- Cd2MgSe2Te [P3m1]: DFT (PBE) harmonic average of the effective mass of holes over crystal directions 0.279 m₀
- CN3NbTa3 [Cm], at p = 12 GPa: r2SCAN meta-GGA electronic density of states near the Fermi level (within about 0.2 eV) 0.269 states/eV per atom
- CHf3N3Si [P4mm]: DFT (PBE) electronic density of states near the Fermi level (within about 0.2 eV) 0.254 states/eV per atom
- t-HfO2, +3% biaxial (110) strain at constant perpendicular cell length: HSE06@PBE calculated minimum direct energy gap 6.456 eV [expt.: unstrained HfO2 (phase not stated): smallest direct gap 5.9 eV]